Computed values

crystal & symmetry & case & functional & remark & result & measured \\
\hline
K$_{3}$TeH & Pm$\bar{3}$m & neutral vacant K site (Va$_\text{K}$), simulation box of 40 atoms & SCAN+rVV10 & - & net spin moment of the cell 0.999 μB; largest spin moment on one atom 0.059 μB & - \\
ZnAs$_{2}$ & Pna2$_{1}$ & - & HSE06 & - & calculated band gap 1.7 eV & ZnAs2 (P21/c): band gap = 0.9 eV (298 K) \\
Pb3CdSe3Te & R3m & - & HSE06 & - & calculated widest gap near the Fermi level 1.043 eV; calculated gap between filled and empty levels 1.043 eV & - \\
chalcopyrite CdGeP$_{2}$ & I$\bar{4}$2d & substitutional Re on the Cd site (Re$_\text{Cd}$), 1 out of 10 & r2SCAN+D3(BJ) & - & substitution energy 1.8 eV & - \\
SrAg8Ga4 & C2/m & neutral Ag vacancy (10-fold site), 26-atom cell & r2SCAN+SOC & - & density of states within about 0.4 eV of the Fermi level 0.308 states/eV per atom & - \\
coldwellite (Pd$_{3}$Ag$_{2}$S) & - & (001) surface plane, t$_{film}$ = 7.2 Å & r²SCAN & - & surface energy 1.0 J/m² & - \\
In$_{2}$Ga$_{2}$AlSb$_{5}$ & I$\bar{4}$m2 & (100) surface plane, t$_{film}$ = 8.9 Å & PBEsol & - & electron affinity 4.0 eV & - \\
PtNiAl$_{2}$ & Fm$\bar{3}$m & - & LDA & - & density of states within about 0.2 eV of the Fermi level 0.386 states/eV per atom; mean Fermi velocity 8.027 10⁵ m/s & - \\
InAl$_{7}$PAs$_{7}$ & Cm & neutral P-on-As antisite (P$_\text{As}$) (site 2 of 5), simulation box of 32 atoms & r²SCAN & - & calculated widest gap near the Fermi level 1.691 eV; calculated gap between filled and empty levels 1.691 eV & - \\
HfTi$_{4}$C$_{5}$ & I4/mmm & - & r²SCAN & - & density of states within about 0.2 eV of the Fermi level 0.132 states/eV per atom & - \\
Mn$_{3}$Sn$_{2}$Se$_{2}$ & R$\bar{3}$m & substitutional Sb on the Sn site (Sb$_\text{Sn}$) (12-fold site), 1 out of 8 & HSE06 & - & net spin moment of the cell 39.35 μB; largest spin moment on one atom 3.487 μB & - \\
Hf$_{3}$TiTe$_{8}$ & R$\bar{3}$m & atomically thin sheet, 3 monolayers & r2SCAN+D3(BJ) & - & mean distance to the nearest neighbour 2.834 Å; height between the outermost atoms 17.42 Å; mean spacing of the layers 6.936 Å & - \\
Ir$_{2}$O$_{2}$F$_{3}$ & - & (001)-cut slab, ~11 Å thick, indexed on the ordered crystal's axes, outermost F replaced by Cl & GAM & - & spin polarisation near the Fermi level -8.07 %; largest spin moment on one atom 0.905 μB & - \\
cubic perovskite BaNbO$_{3}$ & Pm$\bar{3}$m & substitutional Gd on the Ba site (Gd$_\text{Ba}$), 1 out of 8 & HSE03 & doubtful & net spin moment of the cell 1 μB & - \\
Zr5C4N & Immm & (010) surface, 7.0 Å film & SG4 & - & work function 3.3 eV & - \\
Pd$_{2}$SiGeSe$_{6}$ & Cm & - & r2SCAN+rVV10 & - & mean distance from Ge to its 4 nearest neighbours 2.373 Å; mean distance from Si to its 4 nearest neighbours 2.299 Å & - \\
Pd$_{2}$AuIn & P4/mmm & neutral H interstitial (H$_\text{i}$), 32-atom supercell, referenced to the pure elements & PBEsol & - & formation energy 0.1 eV & - \\
Mn$_{5}$Ga$_{6}$ & Immm & (001) surface plane, t$_{film}$ = 17.7 Å & HSE06 & - & net magnetic moment 1.7 μB per atom & - \\
KBiS$_{2}$ & P$\bar{3}$m1 & neutral vacant Bi site (Va$_\text{Bi}$), simulation box of 36 atoms & LAK & doubtful & net spin moment of the cell 2.931 μB & - \\
Cs$_{2}$MoOF$_{5}$ & - & (100)-cut slab, ~10 Å slab cut parallel to the {110} planes of the cubic parent structure & HSE06 & - & largest spin moment on one atom 0.549 μB & - \\
Sr$_{2}$Ti$_{2}$Bi$_{2}$OF$_{2}$ & I4/mmm & (100) surface plane, t$_{film}$ = 4.1 Å & r²SCAN & - & electron affinity 3.2 eV & - \\
α-WP$_{2}$ & - & substitutional Cd on the W site (Cd$_\text{W}$), 1 out of 12 & optB88-vdW & - & density of states within about 0.4 eV of the Fermi level 0.330 states/eV per atom & - \\
AgSbSe & Pnma & (010) surface plane, t$_{film}$ = 4.3 Å & HSE06 & - & calculated band gap 0.8 eV & - \\
NiWO$_{4}$ & P2/c & substitutional Au on the Ni site (Au$_\text{Ni}$), 1 out of 4 & PBEsol & not the ground state; doubtful: the moment doesn't fit the electron count, so bands are partly filled on this k-mesh & calculated gap between filled and empty levels 0.000 eV & - \\
GaAl$_{4}$As$_{2}$Sb$_{3}$ & Cm & (010) surface plane, t$_{film}$ = 4.2 Å & PBEsol & - & surface energy 0.6 J/m² & - \\
Sc3TlB & R-3m & - & HISS & - & density of states within about 0.4 eV of the Fermi level 0.589 states/eV per atom & - \\
CaAg$_{2}$Ga$_{2}$ & P4/nmm & (100) surface plane, t$_{film}$ = 8.6 Å & PBEsol & - & surface energy 1.0 J/m² & - \\
Ga$_{3}$Al$_{2}$P$_{3}$Sb$_{2}$ & Imm2 & - & SevenNet-0+D3(BJ) (machine-learned potential) & - & volume 23 Å³ per atom & - \\
Ga$_{2}$Ge$_{2}$O$_{7}$ & P2$_{1}$/c & (010) surface plane, t$_{film}$ = 9.7 Å & PBEsol & - & surface energy 1.0 J/m² & - \\
Rb$_{2}$TaSCl$_{5}$ & I4mm & substitutional Sb on the S site (Sb$_\text{S}$), 1 out of 4 & PBEsol & - & net spin moment of the cell 1 μB; largest spin moment on one atom 0.285 μB & - \\
YRh$_{2}$Zn$_{3}$ & P6/mmm & substitutional Li on the Zn site (Li$_\text{Zn}$), 1 out of 18 & PBEsol & - & substitution energy 0.6 eV & - \\
Li2UBr6 & P-31c, no. 163 & two-dimensional structure, 1-layer-thick film & rVV10+SOC & not the ground state & electron affinity 5.3 eV & - \\